formula  case  theory  work function [eV]
YScAgCu  (110) film, about 10 Å thick, with La for the outermost Y  HSE12  3.1